{"formula": "otherwise H-covered 4H-SiC(000-1) with bilayer steps", "case": "reaction C2H2(g) → C2H2* (addition to dangling bonds; one C atom bonds to each site) at an atom of a step's edge and the lower terrace's nearest (bare Si and bare C), 2.62 nm² cell", "xc": "rev-vdW-DF2//r2SCAN+rVV10", "remark": "not checked against measurements", "reaction energy (from the separated reactants to the product) [eV]": -4.70}